Simulation summary

GAM predicts that InNaH<sub>4</sub> [#63] (remark: doubtful: it relaxed to a cell whose proportions differ from the given one's by over 8%) has a calculated lowest direct bandgap of 4.335 eV. DFT (PBEsol) gives Ir<sub>2</sub>TaMg [#139] a second-order elastic constant C<sub>13</sub> of 182.5 GPa, a second-order elastic constant C<sub>33</sub> of 375.3 GPa, a second-order elastic constant C<sub>44</sub> of 129.8 GPa, an isotropically averaged Drude plasma energy of 4.965 eV, an ω<sub>p</sub> (basal plane) of 1.688 eV and a c-axis Drude plasma frequency of 8.261 eV. HSE06+D3 predicts that Se<sub>2</sub>O [#5] has a mean O-site bond distance (CN = 2) of 1.843 Å. r2SCAN meta-GGA predicts that Ta2GeC [P63/mmc] (remark: without LO-TO splitting) has a highest-frequency Γ mode without LO–TO splitting of 632 1/cm. r2SCAN+rVV10 predicts that Sc<sub>5</sub>YN<sub>4</sub> [#12] has an electronic density of states near the Fermi level (within about 0.4 eV) of 0.354 states/eV per atom and a Sc<sub>3</sub>N<sub>2</sub>–Y<sub>3</sub>N<sub>2</sub> mixing energy (P-3m1 endmembers as reference) of 35.77 meV per atom. HSE06 hybrid DFT predicts that Mg3Hf2TiIr3Ga3 [Imm2] (+3.6% biaxial strain in the (001) plane) has a calculated lowest direct bandgap of 1.602 eV. SG4 predicts that InTa<sub>3</sub> [#223] (6 GPa) has an average volume per atom of 18 Å3/atom. HSE06 hybrid DFT predicts that ZnSn<sub>2</sub>PbS<sub>4</sub> [#8] ((100) plane strained biaxially by +1.5%) has a calculated lowest direct bandgap of 1.854 eV, a strain energy of 1.637 meV per atom and a mean in-plane stress (negative in compression) of 0.679 GPa. HSE06 hybrid DFT gives AgZnAlTe3 [Cm] a mean Zn-site bond distance (CN = 4) of 2.664 Å. rev-vdW-DF2 predicts that AlNb<sub>2</sub>TiC<sub>3</sub> [#160] has an electronic density of states near the Fermi level (within about 0.2 eV) of 0.631 states/eV per atom. PET-OMat-S (machine-learned potential) gives OsCsF<sub>6</sub> [#148] (uniaxial strain ε = -1.5% along [1-100]) (remark: without LO-TO splitting) a highest-frequency Γ mode without LO–TO splitting of 629 1/cm. MACE-MPA-0 (machine-learned potential) gives TaW2Si6 [C222] an average volume per atom of 14 Å3/atom. MACE-MPA-0 (machine-learned potential) predicts that CuNiZrSi<sub>2</sub> [#119] has a bulk modulus of 147 GPa. HSE06 hybrid DFT predicts that Ni<sub>2</sub>NbSi<sub>2</sub> [#139] has a second-order elastic constant C<sub>33</sub> of 340.7 GPa, a second-order elastic constant C<sub>44</sub> of 100.1 GPa, a ν<sub>VRH</sub> of 0.304, a longitudinal wave velocity of the polycrystalline aggregate of 6.972 km/s, a polycrystalline transverse sound velocity of 3.701 km/s and a Debye temperature Θ<sub>D</sub> from the average sound velocity of 528.3 K. DFT (PBEsol) predicts that Hg2Mg4SeTe5 [P3m1] (+1.6% uniaxial strain along [11-20]) has a lowest optical phonon frequency at Γ (imaginary shown as negative) of 15.06 1/cm. r2SCAN meta-GGA gives CoMgO<sub>2</sub> [#123] (remark: not the ground state; doubtful: the run may have ended in a false, metastable or unconverged electronic or spin state; without LO-TO splitting) a highest-frequency Γ mode without LO–TO splitting of 471 1/cm. DFT (PBEsol) predicts that ZnCu<sub>2</sub>Sc<sub>3</sub> [#123] (uniaxial strain ε = -1% along [110]) has an average volume per atom of 17 Å3/atom. OFR2 gives InZnAg<sub>2</sub> [#69] an electronic density of states near the Fermi level (within about 0.4 eV) of 0.283 states/eV per atom. MS-B86bl predicts that BaCa2Ta2O8 [R3m] has a formation energy of -2.8 eV per atom. SOGGA gives Y2C [Cmcm] an electronic density of states near the Fermi level (within about 0.2 eV) of 0.913 states/eV per atom and a total-energy difference E − E_R-3m of 92.05 meV per atom. HISS predicts that CoFeLa<sub>2</sub>O<sub>6</sub> [#148] has a net spin moment of 0.5 μB/atom. PET-OMAD-S (machine-learned potential) gives ZnHf<sub>4</sub>GeC<sub>2</sub> [#187] a bulk modulus of 137 GPa. HSE06+D3(BJ) predicts that CdI2-type MgCl<sub>2</sub> has a calculated band gap of 7.0 eV. Measurements on MgCl2 (R-3m) find a band gap of 9.2 eV. HSE06 hybrid DFT predicts that AlScCu<sub>2</sub>S<sub>3</sub>Se [#1] has a formation energy of -1.1 eV per atom. HSE06 hybrid DFT gives Ga<sub>2</sub>AgNaS<sub>2</sub>Te<sub>2</sub> [#5] a formation energy of -0.7 eV per atom. DFT (PBEsol) predicts that Na<sub>2</sub>Cs<sub>2</sub>PoTe [#74] has a total (electronic + ionic) dielectric constant of 9. DFT (PBEsol) predicts that Pb<sub>2</sub>Mg<sub>2</sub>SSe<sub>3</sub> [#156] has an electron effective mass m* of 0.41 m0. TM predicts that ilmenite SnCdO<sub>3</sub> [#148] ((10-10) plane strained biaxially by +2.4%) has a calculated lowest direct bandgap of 1.219 eV. Experimentally, unstrained SnCdO3 (ilmenite, R-3) has a band gap of 3.07 eV. r2SCAN meta-GGA gives La<sub>4</sub>Ba<sub>3</sub>Se<sub>9</sub> [#146] a lowest optical phonon frequency at Γ (imaginary shown as negative) of 46.68 1/cm, a relative permittivity ε<sub>r</sub> (electronic contribution, averaged over directions) of 5.306, a n<sub>∞</sub> (orientational average) of 2.304 and a linear birefringence (e-ray index minus o-ray index) of 0.084. DD-r2SCANH gives AlGaCu<sub>2</sub>Se<sub>4</sub> [#82] (sheared by +5.4% between the [110] and [001] axes) a calculated lowest direct bandgap of 1.729 eV. LDA (VWN) gives WMoRh2 [Pmmm] an electronic density of states near the Fermi level (within about 0.2 eV) of 0.523 states/eV per atom. HSE06 hybrid DFT gives Zn<sub>3</sub>Mg<sub>2</sub>SSe<sub>4</sub> [#160] an a of 4.053 Å, a unit-cell parameter c of 50.01 Å, a crystallographic density D<sub>x</sub> of 4.150 g/cm³, a mean NN distance of 2.460 Å, a shortest Zn nearest-neighbour distance of 2.349 Å and a longest Zn bond length in the first coordination shell of 2.482 Å.